Simulation summary

Compound & Space group & Case & Functional & Remark & Q (V_Ta mechanism, equilibrium, Ta-rich, from the most stable site) [eV] & Equilibrium activation energy Q for diffusion via Ta vacancies in the N-rich limit, measured from its lowest-energy site [eV] \\
\hline
Ta2N & P-31m & dissolved K, rich limits set by the pure elements or spontaneous vacancies, ignoring other compounds & optB86b-vdW on r²SCAN geometries & the same calculation in r2SCAN missed its lab check & 6.14 & 4.59 \\